ZrTiGe<sub>2</sub>O<sub>8</sub> [No. 82], +1.2% biaxial strain in the (001) plane
functional: SevenNet-0 (machine-learned potential)
energy relative to the unstrained cell: 3.719 meV/atom
mean in-plane stress, positive in tension: 4.736 GPa

TiGeO<sub>4</sub> [No. 82], +0.75% biaxial strain in the (001) plane
functional: rigid-ion Morse (force field)
remark: doubtful
energy relative to the unstrained cell: 0.574 meV/atom
mean in-plane stress, positive in tension: 0.544 GPa

Sc5SeS4 [Immm], -1% uniaxial strain along [100]
functional: PET-OMAD-S (machine-learned potential)
energy relative to the unstrained cell: 0.542 meV/atom
uniaxial stress, positive in tension: -0.997 GPa

gallium bismuth sulfide GaBiS [No. 12], -0.5% biaxial strain in the (100) plane
functional: r2SCAN+D3(BJ)
energy relative to the unstrained cell: 0.311 meV/atom
mean in-plane stress, positive in tension: -0.305 GPa